Simulation summary

According to PBEsol ΔSCF on r2SCAN+rVV10 geometries, a C atom (bonded to 3 H and N; one of 6 alike) of intact adsorbed ZrCp(NMe2)3 on a-HfO2 (6.7 OH/nm²) (adsorbate coverage of 0.84 per nm²) (remark: its lab check passed, but had no case like this; one small patch, and a learned potential made the glass; a bond of the surface opens) has a core-level C 1s binding energy (from the vacuum level of the adsorbate-free surface, calibrated to one measured line) of 290.00 eV.
According to LAK, η2-CuAl (C2/m) (remark: not checked against measurements) has a ballistic conductance per area (across the (111) plane) of 0.627 ×10¹⁵ S/m² and a ballistic conductance per area (mean over all planes) of 0.608 ×10¹⁵ S/m².